Computed values

Within r2SCAN meta-GGA, AgC3Zr4 in No. 194 is found to have a permittivity at 633 nm (ε1) of 1.5 and a permittivity at 633 nm (ε2) of 15.

Within r2SCAN meta-GGA, Al4Cu2Y3 in No. 12 is found to have a permittivity at 633 nm (ε1) of -4.4 and a permittivity at 633 nm (ε2) of 13.

La2YHfAs4 in P2/m was studied in r2SCAN+rVV10, where its permittivity at 633 nm (ε1) equals 11 and its permittivity at 633 nm (ε2) equals 9.1.

BiPd4Pt4 in No. 139 was studied in r2SCAN meta-GGA, where its permittivity at 633 nm (ε1) equals -16 and its permittivity at 633 nm (ε2) equals 26.